Simulation summary

rev-vdW-DF2 predicts that the SiCl3CH2CHCH2* → CH2CHCH2* + SiCl3* step on the Ni-terminated (100) facet of δ-Ni2Si, indexed with b < a < c has a length of the breaking C-Si bond in the transition state of 2.44 Å, a rigid-slab imaginary frequency at the first-order saddle point, given as a positive number of 247 cm-1, a q_ads(TS), net Bader charge of -0.49 e and a ΔE_ZPE‡ for the forward reaction of -0.06 eV.

rev-vdW-DF2 gives the formation of SiOC(CH3)(CHC(CH3)(O))* and CH3* from Si(CH3)(OC(CH3)(CHC(CH3)(O)))* on the (111) surface of iridium a length of the breaking C-Si bond in the transition state of 2.57 Å, a rigid-slab imaginary frequency at the first-order saddle point, given as a positive number of 104 cm-1, a q_ads(TS), net Bader charge of 0.79 e and a ΔE_ZPE‡ for the forward reaction of -0.02 eV.

rev-vdW-DF2 gives the SiICH2CHCH2* fragmentation step giving CH2CHCH2* + SiI* on a NiSi(111) slab with an Ni/Si mixed termination a length of the breaking C-Si bond in the transition state of 2.51 Å, a rigid-slab imaginary frequency at the first-order saddle point, given as a positive number of 161 cm-1, a q_ads(TS), net Bader charge of -0.54 e and a ΔE_ZPE‡ for the forward reaction of -0.04 eV.

rev-vdW-DF2 gives the elementary step SiCl2CH3* + * → CH3* + SiCl2* on Mo(110) (remark: the barrier may be far too high, as the path may not begin at the reactant's lowest pose; further bonds break past the saddle) a length of the breaking C-Si bond in the transition state of 2.47 Å, a rigid-slab imaginary frequency at the first-order saddle point, given as a positive number of 185 cm-1, a q_ads(TS), net Bader charge of -0.71 e and a ΔE_ZPE‡ for the forward reaction of -0.08 eV.

rev-vdW-DF2 gives the elementary step SiH2CH3* + * → CH3* + SiH2* on W(110) a length of the breaking C-Si bond in the transition state of 2.35 Å, a rigid-slab imaginary frequency at the first-order saddle point, given as a positive number of 284 cm-1, a q_ads(TS), net Bader charge of -0.55 e and a ΔE_ZPE‡ for the forward reaction of -0.03 eV.

rev-vdW-DF2 predicts that the SiH3CH2CHCH2* fragmentation step giving CH2CHCH2* + SiH3* on a CoSi(100) slab with an Co/Si mixed termination (remark: it probably has a faster way to split) has a length of the breaking C-Si bond in the transition state of 2.74 Å, a rigid-slab imaginary frequency at the first-order saddle point, given as a positive number of 103 cm-1, a q_ads(TS), net Bader charge of -0.34 e and a ΔE_ZPE‡ for the forward reaction of -0.03 eV.

rev-vdW-DF2 gives the elementary step SiH3CH3* + * → CH3* + SiH3* on Cu(111) (remark: a lower path, on which other bonds change too, may exist) a length of the breaking C-Si bond in the transition state of 2.61 Å, a rigid-slab imaginary frequency at the first-order saddle point, given as a positive number of 327 cm-1, a q_ads(TS), net Bader charge of -0.18 e and a ΔE_ZPE‡ for the forward reaction of -0.09 eV.

rev-vdW-DF2 predicts that the fragmentation of adsorbed SiBrCH3 into CH3 and SiBr adspecies on Si-terminated Mo3Si(110) has a length of the breaking C-Si bond in the transition state of 2.63 Å, a rigid-slab imaginary frequency at the first-order saddle point, given as a positive number of 77 cm-1, a q_ads(TS), net Bader charge of -0.35 e and a ΔE_ZPE‡ for the forward reaction of -0.02 eV.

rev-vdW-DF2 predicts that the reaction cyclo[C(CH3)(SiH)CHCHCHCH]* → (MeCp)* + SiH* on Si-terminated PtSi(011) (axes b < a < c) has a length of the breaking C-Si bond in the transition state of 2.81 Å, a rigid-slab imaginary frequency at the first-order saddle point, given as a positive number of 122 cm-1, a q_ads(TS), net Bader charge of -0.49 e and a ΔE_ZPE‡ for the forward reaction of -0.06 eV.

rev-vdW-DF2 gives the reaction SiClCH3* → CH3* + SiCl* on Si-terminated TiSi(210) (axes b < c < a) a length of the breaking C-Si bond in the transition state of 3.09 Å, a rigid-slab imaginary frequency at the first-order saddle point, given as a positive number of 99 cm-1, a q_ads(TS), net Bader charge of -0.79 e and a ΔE_ZPE‡ for the forward reaction of -0.09 eV.

rev-vdW-DF2 predicts that the elementary step SiC(CH3)(NCH3)2* → Me-amd* + Si* on Ru(10-11) (Me-amd = N,N'-dimethylacetamidinate) (Me-amd: N,N'-dimethylacetamidinate) has a length of the breaking C-Si bond in the transition state of 2.16 Å, a rigid-slab imaginary frequency at the first-order saddle point, given as a positive number of 145 cm-1, a q_ads(TS), net Bader charge of -0.23 e and a ΔE_ZPE‡ for the forward reaction of -0.02 eV.

rev-vdW-DF2 predicts that the reaction SiH2CH3* → CH3* + SiH2* on Si-terminated Mo5Si3(110) has a length of the breaking C-Si bond in the transition state of 2.33 Å, a rigid-slab imaginary frequency at the first-order saddle point, given as a positive number of 246 cm-1, a q_ads(TS), net Bader charge of -0.52 e and a ΔE_ZPE‡ for the forward reaction of -0.05 eV.

rev-vdW-DF2 gives SiF3CH3* → CH3* + SiF3* on Si-terminated tetragonal WSi2(112) a length of the breaking C-Si bond in the transition state of 2.23 Å, a rigid-slab imaginary frequency at the first-order saddle point, given as a positive number of 388 cm-1, a q_ads(TS), net Bader charge of -0.32 e and a ΔE_ZPE‡ for the forward reaction of -0.05 eV.

rev-vdW-DF2 gives the reaction SiCH3* → CH3* + Si* on Si-terminated hexagonal MoSi2(10-11) a length of the breaking C-Si bond in the transition state of 2.20 Å, a rigid-slab imaginary frequency at the first-order saddle point, given as a positive number of 241 cm-1, a q_ads(TS), net Bader charge of -0.19 e and a ΔE_ZPE‡ for the forward reaction of -0.04 eV.

rev-vdW-DF2 gives the fragmentation of adsorbed SiBrCH3 into CH3 and SiBr adspecies on Si-terminated TaSi2(10-12) (remark: a lower path, on which other bonds change too, may exist) a length of the breaking C-Si bond in the transition state of 2.31 Å, a rigid-slab imaginary frequency at the first-order saddle point, given as a positive number of 282 cm-1, a q_ads(TS), net Bader charge of -0.52 e and a ΔE_ZPE‡ for the forward reaction of -0.05 eV.